Task: estimate the r²SCAN result for CIn<sub>2</sub>Y<sub>6</sub> (Fm-3m, #225).
Answer: CIE L* 73, redness (a*) 8, CIELAB yellow-blue coordinate b* 1 and colour coordinate C* (CIELAB) 8

Task: estimate the r²SCAN result for GaMgPd<sub>5</sub> (P4/mmm, #123).
Answer: CIE L* 81, redness (a*) 0.00, CIELAB yellow-blue coordinate b* 4 and colour coordinate C* (CIELAB) 4

Q: What does r2SCAN+rVV10 give for LaAlBi2 (P6/mmm)?
A: The CIE L* is 77, the redness (a*) is 3, the CIELAB yellow-blue coordinate b* is 1 and the colour coordinate C* (CIELAB) is 3.

Q: What does r²SCAN give for Y2IrSi3 (Fmmm)?
A: The CIE L* is 73, the redness (a*) is 1, the CIELAB yellow-blue coordinate b* is -2 and the colour coordinate C* (CIELAB) is 2.

Q: What does r²SCAN give for AlC<sub>2</sub>Mo<sub>2</sub>Sc MAX phase?
A: The CIE L* is 71, the redness (a*) is 1, the CIELAB yellow-blue coordinate b* is 2 and the colour coordinate C* (CIELAB) is 3.

Q: What does r²SCAN give for Mg<sub>9</sub>Sr<sub>2</sub>Y (R-3m, #166)?
A: The CIE L* is 83, the redness (a*) is 1, the CIELAB yellow-blue coordinate b* is -1 and the colour coordinate C* (CIELAB) is 1.

Q: What does r²SCAN give for Pd<sub>8</sub>Ta (I4/mmm, #139)?
A: The CIE L* is 81, the redness (a*) is 2, the CIELAB yellow-blue coordinate b* is -1 and the colour coordinate C* (CIELAB) is 2.

Task: estimate the r²SCAN result for Cu<sub>4</sub>Hf<sub>3</sub> (I4/mmm, #139).
Answer: CIE L* 77, redness (a*) 1, CIELAB yellow-blue coordinate b* -3 and colour coordinate C* (CIELAB) 3